First-principles data

| Formula | Symmetry | Case | Theory | Theoretical band-gap energy [eV] |
|---|---|---|---|---|
| orthorhombic Zr2ZnAl intermetallic | Amm2 | (010) slab, 5.0 Å slab | DFT-HSE06 | 0.0 |
| orthorhombic scandium silver selenide ScAgSe2 | P212121 | (010) slab, 9.8 Å slab | HISS | 2.8 |